Simulation summary

[DFT (PBE)] RbZrFeAs₂ (space group I4̄m2, no. 119), collinear AFM, moments changing sign from one (101) plane to the next: density of states within about 0.4 eV of the Fermi level = 0.564 states/eV per atom, largest spin moment on one atom = 2.817 μB
[AM05] ThCoSn₄ (space group Cmcm, no. 63): density of states within about 0.4 eV of the Fermi level = 0.638 states/eV per atom
[DFT-LDA] W₂TiRuO₈ (space group P2/m, no. 10): density of states within about 0.4 eV of the Fermi level = 0.458 states/eV per atom
[GFN1-xTB (tight binding)] NbWMo₂S₈ (space group P3m1, no. 156), under uniaxial strain of +1.5% in the [11̄00] direction, other dimensions fixed: density of states within about 0.4 eV of the Fermi level = 0.238 states/eV per atom, energy relative to the unstrained cell = 1.884 meV/atom, uniaxial stress, positive in tension = 2.222 GPa
[DFT-LDA] ZrWC (space group Fmmm, no. 69): density of states within about 0.4 eV of the Fermi level = 0.523 states/eV per atom
[rev-vdW-DF2] Pb₃Ga₈ (space group Immm, no. 71): density of states within about 0.4 eV of the Fermi level = 0.394 states/eV per atom
[DFT (r2SCAN)] CeYCo6B4 (space group P6/mmm), -1.5% biaxial strain in the (0001) plane: density of states within about 0.4 eV of the Fermi level = 0.505 states/eV per atom, mean in-plane stress, positive in tension = -5.628 GPa
[DFT-LDA] Co8Sb3As (space group P4mm), no spin (remark: doubtful): density of states within about 0.4 eV of the Fermi level = 1.496 states/eV per atom
[LAK] HfW₂TiO₈ (space group Pmmm, no. 47), biaxially strained by -2.4% in the (010) plane, cell otherwise fixed: density of states within about 0.4 eV of the Fermi level = 0.533 states/eV per atom
[PBE+D3(BJ)] TaMo₃S₈ (space group Imm2, no. 44): density of states within about 0.4 eV of the Fermi level = 0.229 states/eV per atom
[DFT (PBEsol)] NbC (niobium(IV) carbide) (space group R3m, no. 160): density of states within about 0.4 eV of the Fermi level = 0.485 states/eV per atom
[LAK] CrTe2 (space group Pa-3), no spin (remark: doubtful): density of states within about 0.4 eV of the Fermi level = 1.090 states/eV per atom
[DFT-LDA] HfZrCN (space group Cm, no. 8), [100] axis strained uniaxially by +1.6%: density of states within about 0.4 eV of the Fermi level = 0.234 states/eV per atom, energy relative to the unstrained cell = 3.902 meV/atom, uniaxial stress, positive in tension = 6.896 GPa
[DFT (r2SCAN)] WMoTe₄ (space group P2₁/m, no. 11), (001)-plane biaxial strain: +1.6%: density of states within about 0.4 eV of the Fermi level = 0.302 states/eV per atom
[AM05] Zr5HfCN5 (space group P3m1), +3% uniaxial strain along [1-100]: density of states within about 0.4 eV of the Fermi level = 0.293 states/eV per atom
[DFT (PBEsol)] VMnAlC (space group P6̄m2, no. 187): density of states within about 0.4 eV of the Fermi level = 0.740 states/eV per atom, spin polarisation near the Fermi level = 4.17 %, largest spin moment on one atom = 1.173 μB